DFT results

Compound & Symmetry & System & Theory & Remark & Minimum Cd–As interatomic distance in charge state 0 [angstrom] & off-center displacement of Cd (charge state 0) [angstrom] \\
\hline
Al4Sb3As & P-43m & Cd on Al's site, an ordered alloy & r²SCAN+rVV10 & this charge state isn't settled & 2.60 & 0.14 \\